Computed values

non-crystalline InGaZnO₄, In atom (neighbours O at 2.07, 2.07, 2.08, 2.17 and 2.38 Å; nearest metal In at 3.20 Å; 3.88 Å from the defect) at interstitial H (charge 0; as H on metal; nearest metals Zn at 1.7 Å, Zn at 2.0 Å, Ga at 2.7 Å, Zn at 2.9 Å and In at 3.2 Å) by LAK on r2SCAN geometries (remark: a learned potential made the glass; the isotropic part lacks core polarization; this form is never the stable one in HSE06) -> ¹¹⁵In isotropic hyperfine coupling constant -38.3 MHz, principal ¹¹⁵In hyperfine coupling constant of least magnitude -36.9 MHz, ¹¹⁵In hyperfine coupling tensor principal component (intermediate in magnitude) -38.2 MHz, strongest principal hyperfine coupling to the indium-115 nucleus -39.8 MHz
amorphous In-Zn-O with In:Zn = 1:3, In atom (neighbours O at 2.08, 2.08, 2.09 and 2.09 Å; nearest metal Zn at 3.08 Å; 4.33 Å from the defect) at an O vacancy (charge +1; the missing O was bonded to 1 In and 3 Zn; nearest metals In at 1.9 Å, Zn at 2.0 Å, Zn at 2.1 Å, Zn at 2.3 Å and Zn at 3.4 Å) by HSE06 on r2SCAN geometries (remark: not checked against measurements; a learned potential made the glass; it may ionize in a larger cell; this method's Ga and In couplings were 30 to 70% too small in two measured radicals; the isotropic part lacks core polarization; this form is never the stable one in HSE06) -> ¹¹⁵In isotropic hyperfine coupling constant 106 MHz, principal ¹¹⁵In hyperfine coupling constant of least magnitude 104 MHz, ¹¹⁵In hyperfine coupling tensor principal component (intermediate in magnitude) 104 MHz, strongest principal hyperfine coupling to the indium-115 nucleus 108 MHz